Calculated properties

## monoclinic HfO2 (P21/c), interstitial Ta, net spin 1 μB at charge +2 and 0 μB at charge +1
HISS + one-dimensional multiphonon theory with HSE06 coupling results
remark: other routes probably dominate; near or past the s-wave limit, so it only shows fast capture; such values missed their lab check badly, and real capture can be far faster
direct multiphonon capture cross-section at 300 K (electron capture at charge +2): 1.2e-15 cm²

## diamond cubic Si (Fd-3m), Zn on Si's site next to a vacancy of Si, net spin 0 μB at charge 0 and 1 μB at charge -1
r²SCAN + one-dimensional multiphonon theory with HSE06 coupling results
remark: it has rearranged away from the named sites; the carrier changes its orbital on the way; from an extrapolated curve; other routes probably dominate; such values missed their lab check badly, and real capture can be far faster
direct multiphonon capture cross-section at 300 K (electron capture at charge 0): 3.5e-20 cm²

## beta-Ga<sub>2</sub>O<sub>3</sub>, C<sub>O</sub>, O site, CN = 3 (Ga), d<sub>avg</sub> = 1.87 Å, M = 0 μB (q = +2), 1 μB (q = +1), metastable at q = +2
HISS + one-dimensional multiphonon theory with HSE06 coupling results
remark: one charge is never the lowest (negative U); a lower electronic state was found; other routes probably dominate; depends on where the coupling is taken; such values missed their lab check badly, and real capture can be far faster
direct multiphonon capture cross-section at 300 K (electron capture at charge +2): 1.1e-18 cm²

## wurtzite GaN (P63mc), vacancy of Ga next to a vacancy of N, net spin 2 μB at charge +2 and 1 μB at charge +1
HISS + one-dimensional multiphonon theory with HSE06 coupling results
remark: from an extrapolated curve; such values missed their lab check badly, and real capture can be far faster
direct multiphonon capture cross-section at 300 K (hole capture at charge +1): 1.3e-18 cm²